gaseous AgS, name: silver monosulfide by G0W0@ωB97X-D3(BJ)//ωB97X-D3(BJ) (remark: not checked against measurements) => binding energy of occupied level 1, counted from the highest, with levels of like energy grouped 8.3 eV, binding energy of occupied level 2, counted from the highest, with levels of like energy grouped 8.8 eV, binding energy of occupied level 3, counted from the highest, with levels of like energy grouped 9.2 eV, binding energy of occupied level 4, counted from the highest, with levels of like energy grouped 9.5 eV, binding energy of occupied level 5, counted from the highest, with levels of like energy grouped 10.0 eV, binding energy of occupied level 6, counted from the highest, with levels of like energy grouped 13.1 eV
h-boron nitride (P63/mmc), vacancy–oxygen defect pair (Va_B–O_N), at the measured lattice, charge 0, spin 1, about C2v symmetry, nucleus: B with 3 N at 1.40 to 1.46 Å, 1.4 Å from the atom with the most spin, mean of 2 alike by HSE06 => e²qQ/h for ¹¹B 3.49 MHz, EFG asymmetry parameter η 0.18, integrated spin magnetization in the atom's Voronoi volume 0.003 electrons, atomic s spin population ρ_s (PAW sphere) -0.002 electrons, p contribution to the site's PAW-sphere spin magnetisation -0.005 electrons